Computed values

An O atom (neighbours Zn at 1.86 Å (which has 3 O), Zn at 1.95 Å (4 O), In at 2.05 Å (5 O); 2.68 Å from the defect) at interstitial H (charge 0; as H on metal; nearest metals Zn at 1.6 Å, In at 2.1 Å, Zn at 3.2 Å, In at 3.5 Å and Ga at 3.6 Å) in InGaZnO4 (amorphous, low density, 4.75 g/cm³) was studied in r²SCAN (remark: a learned potential made the glass; the structure isn't a minimum in HSE06; this form is never the stable one in HSE06), where its A_iso(¹⁷O) equals -23.2 MHz, its ¹⁷O hyperfine tensor eigenvalue closest to zero equals 1.0 MHz, its intermediate-magnitude principal value of the ¹⁷O hyperfine tensor equals 1.7 MHz and its largest-magnitude principal value of the ¹⁷O hyperfine tensor equals -72.2 MHz.
Within r²SCAN, an O atom (neighbours Ga at 1.83 Å (which has 4 O), Zn at 1.87 Å (3 O), Zn at 1.97 Å (4 O); 2.94 Å from the defect) at an O vacancy (charge +1; the missing O was bonded to 1 Ga and 2 Zn; nearest metals Zn at 1.6 Å, Ga at 1.8 Å, Zn at 2.4 Å, Ga at 3.2 Å and Zn at 3.4 Å) in Ga-Zn-O in the amorphous phase (Ga:Zn at. ratio 1:2) (remark: not checked against measurements; a learned potential made the glass; this form is never the stable one in HSE06) is found to have an A_iso(¹⁷O) of -25.5 MHz, a ¹⁷O hyperfine tensor eigenvalue closest to zero of -10.0 MHz, an intermediate-magnitude principal value of the ¹⁷O hyperfine tensor of -10.3 MHz and a largest-magnitude principal value of the ¹⁷O hyperfine tensor of -56.2 MHz.
Within r²SCAN, an O atom (neighbours Zn at 1.96 Å (which has 4 O), Zn at 2.10 Å (5 O), In at 2.12 Å (4 O), In at 2.22 Å (6 O); 3.19 Å from the defect) at an O vacancy (charge +1; the missing O was bonded to 3 In and 1 Zn; nearest metals In at 2.0 Å, In at 2.3 Å, Zn at 2.4 Å, In at 2.4 Å and Zn at 3.2 Å) in amorphous In-Ga-Zn oxide (In:Ga:Zn = 4:1:1) (remark: not checked against measurements; a learned potential made the glass; it may ionize in a larger cell; this form is never the stable one in HSE06) is found to have an A_iso(¹⁷O) of -39.5 MHz, a ¹⁷O hyperfine tensor eigenvalue closest to zero of -31.9 MHz, an intermediate-magnitude principal value of the ¹⁷O hyperfine tensor of -32.2 MHz and a largest-magnitude principal value of the ¹⁷O hyperfine tensor of -54.5 MHz.
An O atom (neighbours Zn at 1.95 Å (which has 4 O), Zn at 1.98 Å (5 O), In at 2.16 Å (6 O), Zn at 2.17 Å (5 O); H at 2.28 Å; 2.28 Å from the defect) at interstitial H (charge 0; as H on metal; nearest metals Zn at 1.7 Å, Zn at 2.3 Å, In at 2.7 Å, Ga at 2.7 Å and Zn at 3.0 Å) in amorphous In-Ga-Zn-O (In:Ga:Zn = 1:1:2) was studied in LAK on r2SCAN geometries (remark: a learned potential made the glass; this form is never the stable one in HSE06), where its A_iso(¹⁷O) equals -46.0 MHz, its ¹⁷O hyperfine tensor eigenvalue closest to zero equals -17.0 MHz, its intermediate-magnitude principal value of the ¹⁷O hyperfine tensor equals -18.0 MHz and its largest-magnitude principal value of the ¹⁷O hyperfine tensor equals -104 MHz.